First-principles data

additional O atom in a-Al₆₀Ti₄₀, in one cell, at the highest saddle of the easiest endless path, with nearby atoms Al 1.83, Al 1.86, Ti 1.96, Ti 2.47 Å away / r2SCAN (remark: a learned potential made the glass) / imaginary vibrational frequency of O in the fixed host (lowest of three modes): 100 cm⁻¹ / vibrational frequency of O in the fixed host (middle of three modes): 423 cm⁻¹ / vibrational frequency of O in the fixed host (highest of three modes): 587 cm⁻¹